compound	space group	case	method	remark	result
H-covered Si(111)	-	reaction Si2H6(g) + H* → SiH3* + SiH4(g) (exchange with a surface group; the molecule's Si atom gives one of its own H atoms to the leaving group, and takes the surface's) at a surface Si atom, 1.15 nm² cell	transition-state theory on HSE06-D3(BJ)//r²SCAN+rVV10	not checked against measurements; a higher saddle may lie on the way	log10 of the rate coefficient in s⁻¹ for crossing the barrier out of the adsorbed state at 800 °C 3.9
surface step N₂H₄* + O* → NH₂NH* + OH* on the (101̄5) face of ruthenium	-	-	r²SCAN+rVV10//rev-vdW-DF2	not checked against measurements	reaction energy E_rxn, non-interacting separate adsorbates -0.18 eV
gas-phase ligand exchange between NbCl₅ and Al(N(CH₃)₂)3 to form Nb(N(CH₃)₂)Cl₄ and Al(N(CH₃)₂)2Cl	-	-	r²SCAN-D4 on a saddle from the learned potential OrbMol-v2	not checked against measurements; DFT didn't confirm this saddle	electronic energy of the transition structure in step 2 of the 2-step singlet mechanism referenced to the isolated reactants -84.6 kJ mol⁻¹
AlN(0001), with NH2 on three in four of the top Al atoms and NH3 on the rest	-	(dimethylamino)trimethylsilane adsorbed, 1.00 nm² cell	transition-state theory on HSE06-D3(BJ)//r²SCAN+rVV10	not checked against measurements; the polar slab has an unscreened field	Ea(molecular desorption, 250 °C) in the Arrhenius rate law 0.53 eV; log10 k_des (k_des in s⁻¹) for desorption of the intact molecule at 150 °C 11.1; log10 k_des (k_des in s⁻¹) for desorption of the intact molecule at 250 °C 12.3; log10 k_des (k_des in s⁻¹) for desorption of the intact molecule at 350 °C 13.1
gas-phase dissociation HfF(NMe2)2 → HfF(NMe2) + NMe2	-	-	PBE0-D3(BJ)//ωB97X-D3(BJ)	not checked against measurements	bond dissociation energy at 0 K 3.87 eV
SiF₃-OSi(OH)₃ + OH⁻ + N(CH₃)₄⁺ reaction (aqueous, Si-O cleavage, SiO₂ cluster model)	-	3 further explicit waters, etchant at 1 mol/L, its parts already together, associative path	r²SCAN-D4/SMD//B3LYP-D4	this method missed its lab check; the change with temperature is unreliable	lg(k/s⁻¹) per bond from Eyring theory at 80 °C and c(preassociated etchant) = 1 mol/L 3.9
C₂H₅(ads) → CH₃CH(ads) + H(ads) on Ti₅Si₃(0001) with mixed Si/Ti termination	-	-	RPBE//rev-vdW-DF2	its magnetic state may differ from rev-vdW-DF2's; the program warned about an electronic state; the barrier may be too low, as DFT didn't follow the whole path	activation barrier relative to the adsorbed reactant 1.10 eV
the reaction MoCp(CO)2(NO)* → MoCp(CO)2* + NO* on Mo(111)	-	-	r²SCAN+rVV10//rev-vdW-DF2	this method puts whole depositions too far uphill	reaction energy E_rxn, non-interacting separate adsorbates -0.18 eV
an adlayer of OH on Si-terminated C49-TiSi2(021) (axes a < c < b)	-	1.36 nm² cell	rev-vdW-DF2	not checked against measurements	E_f per adsorbate at 0.7 nm⁻² (average, referenced to H₂O(g) and H₂(g)) -1.34 eV; E_f per adsorbate at 2.2 nm⁻² (average, referenced to H₂O(g) and H₂(g)) -1.30 eV; E_f per adsorbate at 3.7 nm⁻² (average, referenced to H₂O(g) and H₂(g)) -1.25 eV; E_f per adsorbate at 5.9 nm⁻² (average, referenced to H₂O(g) and H₂(g)) -1.19 eV; E_f per adsorbate at 7.4 nm⁻² (average, referenced to H₂O(g) and H₂(g)) -1.17 eV
a-In–Ga–Zn–O with cation ratio In:Ga:Zn = 1:1:4	-	O atom (bonded to 1 Ga and 3 Zn at 1.82 to 2.44 Å), defect-free, quenched sample 2	LAK on r²SCAN geometries	such values missed their lab check; a learned potential made the glass	¹⁷O NMR quadrupolar coupling parameter C_Q 2.09 MHz
SiH3F adsorbed on Si-terminated MnP-type RhSi(011) (axes b < a < c)	-	-	detailed balance with unit sticking on rev-vdW-DF2	this method missed its lab check on binding energies; some starts fell apart, so it may be short-lived	lg(k_des/s⁻¹) at T = 200 °C 9.6; lg(k_des/s⁻¹) at T = 300 °C 10.8; lg(k_des/s⁻¹) at T = 400 °C 11.6
bare Mo(110) versus β-Si3N4(0001) with 6.0 Cl and 6.0 NH per nm²	-	initial uptake of Mo(CO)6 with no inhibitor, precursor at 10 Pa	transition-state theory on rev-vdW-DF2//r²SCAN+rVV10 (no better than guessing on published processes)	this method missed its lab check on sticking probabilities; first steps on ideal surfaces, not a film's selectivity; this approach missed its lab check on selectivity; uptake on Mo(110) may be too high	log10 of the uptake rate on Mo(110) over that on chlorinated Si3N4 (150 °C) 19.2; log10 of the uptake rate on Mo(110) over that on chlorinated Si3N4 (250 °C) 16.1; log10 of the uptake rate on Mo(110) over that on chlorinated Si3N4 (350 °C) 14.0
H-adsorbed Ge(100) (θ = 9.4 H/nm², clean starting surface: p(2×2), buckled dimers)	-	reaction 1/2 H2(g) → H(surface), 1.28 nm² cell	rev-vdW-DF2//r²SCAN+rVV10	r2SCAN+rVV10 missed its lab check on metals; a rebuilt layer, which a real surface needn't reach	mean differential reaction energy over the range from zero to this coverage -0.28 eV; incremental reaction energy, averaged from 7.8 per nm² up to this coverage 0.04 eV
amorphous Al2O3 with 7.2 OH per nm²	-	MoO2Cl2 adsorbed on a full inhibitor layer of 1,3-diisopropylimidazol-2-ylidene (bound by IiPr → IiPr*; 0.9 per nm²), 1.11 nm² cell	transition-state theory on HSE06-D3(BJ)//r²SCAN+rVV10	not checked against measurements; one patch of a glass that a learned potential made; the slab has a lower form; with estimated vibrations	Ea(molecular desorption, 400 °C) in the Arrhenius rate law 1.86 eV; log10 k_des (k_des in s⁻¹) for desorption of the intact molecule at 250 °C -0.5; log10 k_des (k_des in s⁻¹) for desorption of the intact molecule at 400 °C 3.5; log10 k_des (k_des in s⁻¹) for desorption of the intact molecule at 550 °C 6.0
amorphous In-Ga-Zn oxide (In:Ga:Zn = 10:1:1)	-	In atom (bonded to 5 O; 3.96 Å from the defect) at interstitial H (charge -1; as a hydroxyl; nearest metals Ga at 2.4 Å, In at 2.4 Å, Zn at 2.6 Å, In at 2.8 Å and In at 3.1 Å)	LAK on r²SCAN geometries	such values missed their lab check, which had only other elements; a learned potential made the glass; metals trap two of the electrons, and in HSE06 such forms are almost never as stable as charge +1; includes a lasting rearrangement of the glass	¹¹⁵In nuclear quadrupole coupling constant (C_Q) 241 MHz
the gas-phase reaction Sn(dmap)2 + H2O → Sn(OH)(dmap) + Hdmap	-	dmap: 1-dimethylamino-2-propoxo	ωB97M(2)//PBE0-D3(BJ)	not checked against measurements	ΔrH(298 K) 46.8 kJ mol⁻¹
alpha-quartz silica	P3₂21	B_{Si}–B_{Si} pair, charge -1, spin 1/2, about C1 symmetry, nucleus: O with 2 B at 1.59 to 1.61 Å, with the most spin	DD-PBE0 on HSE06 geometries	-	isotropic part of the ¹⁷O hyperfine tensor -78.9 MHz; axial component of the ¹⁷O hyperfine tensor, (A∥ − A_iso)/2 -140 MHz; CQ(¹⁷O) -14.1 MHz; net spin within the atom's Voronoi cell 0.929 electrons
scandium trialuminide (Al₃Sc)	Pm3̄m	substitutional Co on the Sc sublattice at an anti-phase boundary on (111), with a shift of 1/2[1-10]	r2SCAN meta-GGA	not checked against measurements; the reference site may not be converged; a lower structure may be missing	E_seg at the site nearest the fault plane, negative for binding -0.678 eV; Δγ per 1% of sites (dilute random solution estimate) -7.7 mJ/m²
regular Al-O bond near the interface of Al2O3 on Al0.25Ga0.75N(0001)	-	1.6 Å into the amorphous Al2O3 from interface 1, the Ga face, (0001), of Al0.25Ga0.75N against Al2O3, total charge 0, reaction: among the atoms of Al-O + HF, a step that breaks O-Al, Al-F, O-H and Al-F and forms O-H, O-Al, Al-F and Al-F	r²SCAN+rVV10	one path at one site in one model; not checked against measurements	EFS − EIS 2.18 eV
CH₃C(N)CH₂O* → CH₃C(CH₂)N* + O* on Cu(111)	-	-	r²SCAN+rVV10//rev-vdW-DF2	the same calculation in rev-vdW-DF2 missed its lab check	activation barrier relative to the adsorbed reactant 1.21 eV
loss of I⁻ from OsI₂ on gas-phase electron attachment to leave neutral OsI	-	-	CCSD(T)//ωB97X-D3(BJ)	not checked against measurements; includes a large, rough spin-orbit shift	Eth (thermochemical, 0 K) 0.06 eV
antipolar Pbca phase of ZrO₂ with 12.5% of the cations replaced by La, another 6.25% by Ce and 3.12% of the O atoms removed for charge compensation	-	stress-free, one quasi-random Zr26La4Ce2O62 cell	r²SCAN+rVV10	not checked against measurements; the antipolar phase is strongly distorted	theoretical bandgap energy (counting any defect levels) 2.11 eV
beta-silicon nitride	-	point defect Vac_{Si}, charge -3, spin 1/2, about Cs symmetry, nucleus: N with 2 Si at 1.62 Å, 3.04 Å from the atom with the most spin, mean of 2 alike	HSE06 hybrid DFT	-	¹⁴N isotropic hyperfine coupling constant 4.57 MHz; dipolar hyperfine coupling T of ¹⁴N (A∥ = A_iso + 2T) 1.17 MHz; quadrupolar coupling constant CQ for nitrogen-14 0.94 MHz; η 0.12; net spin within the atom's Voronoi cell 0.021 electrons; s-projected spin magnetization within the atom's PAW sphere 0.002 electrons
tetragonal (P42/nmc) Hf₀.₅Zr₀.₅O₂ doped with 6.25 at.% Ce (cation basis)	-	clamped to the polar phase's (001) plane at -1% biaxial strain, in its own lowest orientation, one quasi-random Hf15Zr15Ce2O64 cell	r²SCAN+rVV10	-	mean atomic charge of Ce from Bader analysis 2.42 e; mean atomic charge of Hf from Bader analysis 2.73 e; mean atomic charge of Zr from Bader analysis 2.70 e; mean atomic charge of O from Bader analysis -1.35 e